crystal; space group; case; method; remark; result
Cs5AuO2Se; P4/mmm; Zn substituting for Au, 1 in 4; DSH; -; "theoretical largest gap near E_F 2.568 eV; largest single-site spin moment (m_max) 0.021 μB"
Li2MnF5; C2/c; Pt substituting for Mn, 1 in 4; PBEsol; -; "cell parameter a 10.03 angstrom; b-axis length 4.992 angstrom; lattice constant c 7.470 angstrom; mean dopant–neighbour distance over the 4 closest atoms 1.976 angstrom; per-atom volume change ΔV/V_0 2.026 %"
BiSbOS2; #36; -; r2SCAN; doubtful: two programs disagree under PBEsol; k at 589 nm 0.327
(010)-oriented Cd2HgO3 surface; #44; 5.4-Å-thick slab; PBEsol; -; E_surf 0.80 J m⁻²
YIrSi; Pnma; (010) surface, 6.3 Å film; HSE06; doubtful: it includes the strain energy of another functional's geometry; E_surf 1.95 J m⁻²
CuHg2InSe4; #8; -; PBEsol; -; bulk modulus B 53 GPa
LaLuCu2O2Se2; P4mm; neutral Cu-on-Lu antisite, 32-atom cell, from the pure elements; PBEsol; -; formation energy E_f 7.12 eV
Pd5SnSe2; #139; -; BEEF-vdW; -; E_form -0.38 eV/atom
Pt3Ni2Al; #65; -; PBEsol; without LO-TO splitting; maximum zone-center phonon frequency (no LO-TO splitting) 337 cm⁻¹
(100)-oriented GdZnAsO surface; #129; 3.9-Å-thick slab; HSE06; -; VBM depth below vacuum 4.56 eV
ordered GaTe0.375Se0.375S0.25; #8; point defect Sn(Ga) (site 4 of 8), 1 out of 16; HSE06+D3(BJ); -; "theoretical largest gap near E_F 0.393 eV; theoretical E_LUMO − E_HOMO 0.000 eV"
ordered Ba0.5Sr0.5V2MoO8; #12; -; PBEsol; -; total magnetic moment per atom 0.15 μB per atom
(001)-oriented NbNiSi surface; #62; 10.5-Å-thick slab; PBEsol; -; E_surf 3.00 J m⁻²
Ti3Te; #223; neutral point defect Va(Te), Ti-rich limit, 32-atom supercell; r2SCAN+SOC; -; formation energy E_f 3.13 eV
NaLuO2; R-3m; (11-20) surface, 9.9 Å film; MACE-MPA-0 (machine-learned potential); -; E_surf 1.45 J m⁻²
(11-20)-oriented ordered Hg0.25Zn0.75S surface; #156; 3.9-Å-thick slab; HISS; doubtful: it includes the strain energy of another functional's geometry; E_surf 0.29 J m⁻²
B2 VRu; Pm-3m; Hf substituting for Ru, 25% Hf; HSE06; -; electronic density of states near the Fermi level (within about 0.4 eV) 0.477 states/eV per atom
AlB2-type ScB2; P6/mmm; P substituting for B, 1 in 16; r2SCAN; -; substitution energy -0.24 eV
(10-11)-oriented SrBi2O6 surface; #193; 8.8-Å-thick slab; HSE06; -; conduction band minimum below the vacuum level 5.95 eV
ordered WSe1.5Te0.5; #10; -; LDA; doubtful: it includes the strain energy of another functional's geometry; E_form -0.46 eV/atom
VCrFe4Pt18; #139; -; PBEsol; not the ground state; E_form -0.23 eV/atom
(11-20)-oriented ordered Zr0.5Ti0.5As surface; #186; 5.5-Å-thick slab; HSE06; -; electronic density of states near the Fermi level (within about 0.2 eV) 0.379 states/eV per atom
hafnon (HfSiO4); -; vanadium on the hafnium site, 25% V doping; PBEsol+SOC; -; "total magnetization of the cell 1 μB; largest single-site spin moment (m_max) 0.999 μB; maximum on-site orbital magnetic moment (absolute value) 0.036 μB"
TiCu3; #194; -; PET-OMAD-S (machine-learned potential); -; cell volume per atom 12.6 A^3/atom